Computed values

## Zr5Pb3Se (P63/mcm), Te substituting for Se, 1 in 4
MS1 results
remark: doubtful: it includes the strain energy of another functional's geometry
substitution energy: 1.50 eV